When C diffusion along the coincidence interface of Mo(001) with TiN(001) (8:9 surface unit cells, twist angle 45°, in-plane strain in TiN of -0.7% and -0.7%) is calculated with DFT-r2SCAN (remark: this method missed its lab check; an idealized interface), the segregation energy from the energetically most favorable site in bulk molybdenum (negative if exothermic) is -2.25 eV.
When the monoclinic β polymorph of Ga2O3 (C2/m) with Ga-site Se doping (site fraction 4.17%, dopant density 1.6×10²¹/cm³) (neutral impurity under periodic boundary conditions, site surrounded by 4 O, site-symmetry group m (C_s), cell held at the undoped r2SCAN lattice, without spin-orbit coupling) is calculated with TASK on r2SCAN geometries (remark: not checked against measurements; another form is close in energy, and other methods may prefer it), the calculated majority-channel Se p gap-level centroid, E − E_VBM is 1.99 eV, the calculated lower edge of the majority-spin Se p in-gap level relative to the valence band maximum is 1.96 eV, the calculated upper edge of the majority-spin selenium p level in the band gap above the valence-band maximum is 2.02 eV, the in-gap Se p-level filling (majority spin) is 100 % and the share on Se of the majority-spin Se p level in the gap is 47 %.
When interstitial Cl diffusion in IrO2 (space group P42/mnm) (at the rate-limiting saddle point for three-dimensional migration, Cl adjacent to 3 Ir and 6 O, host O shifted off the lattice sites, while at equilibrium Cl replaces one O and pushes it out) is calculated with DFT-r2SCAN, the QTAIM atomic charge q(Cl) is -0.25 e and the QTAIM atomic basin volume of Cl is 14.1 Å³.
When the gas-phase dissociative ionization e⁻ + WOCl4(py) → WCl4(py)⁺ + O + 2 e⁻ (py: pyridine) is calculated with B2GP-PLYP-D3(BJ)//ωB97X-D3(BJ) (remark: not checked against measurements), the 0 K thermochemical threshold energy is 13.29 eV.
When cleavage of SiH2Cl2* into SiH2Cl* + Cl* on a NiSi2(111) slab terminated by Si and pre-covered by 1.7 PF3 per nm² (1.15 nm² surface supercell) is calculated with harmonic transition-state theory on RPBE//rev-vdW-DF2 (remark: any barrier to entering the layer is left out; only an estimate, as no saddle converged), the decadic logarithm of the reactive sticking coefficient at 300 °C in the absence of blocking by the layer is -12.1.
We ran BEEF-vdW on rescaled rev-vdW-DF2 geometries on diffusion of subsurface P toward the Al-terminated RuAl(100) surface (1.4 P·nm⁻², most stable 2.15–4.3 Å subsurface site → most stable surface site) (remark: not checked against measurements; metastable, as a structure with a displaced host atom lies over 1 eV lower; the saddle leads to a state with a displaced host atom; not the effective barrier, as the route passes a lower minimum that would trap the atom) and found that its transition-state energy relative to the initial state, excluding zero-point energy is 0.07 eV.
We ran DFT-r2SCAN on (110) cleavage through a layer of interstitial H in InP (space group F-43m) (2.03 H/nm² (1 per 2 in-plane primitive cells), charge-neutral cell, cleaved between planes 2.09 Å apart, In and P in the outermost layer of both faces) and found that its unrelaxed separation energy at an opening displacement of 0.25 Å is 0.134 J m⁻², its unrelaxed separation energy at an opening displacement of 0.45 Å is 0.354 J m⁻², its unrelaxed separation energy at an opening displacement of 0.61 Å is 0.557 J m⁻², its unrelaxed separation energy at an opening displacement of 0.65 Å is 0.608 J m⁻², its unrelaxed separation energy at an opening displacement of 0.9 Å is 0.918 J m⁻² and its unrelaxed separation energy at an opening displacement of 1.4 Å is 1.398 J m⁻².
When the transition state of the gas-phase protolysis V(N(CH3)2)4 + HCOOH → V(N(CH3)2)3(HCOO) + HN(CH3)2 (doublet path) is calculated with ωB97X-D3(BJ), the imaginary frequency magnitude is 100 cm⁻¹, the net charge of the first reactant fragment from Hirshfeld population analysis is 0.12 e and the sum of atomic spin populations over the first reactant is 1.00.